Computed values

Q: What does r2SCAN give for Cs₆Ge₂O₇ in P2₁/c, #14?
A: The B0 is 34 GPa.

Task: estimate the r2SCAN result for TiTa₂C₃ (titanium tantalum carbide) in Immm, #71.
Answer: B0 315 GPa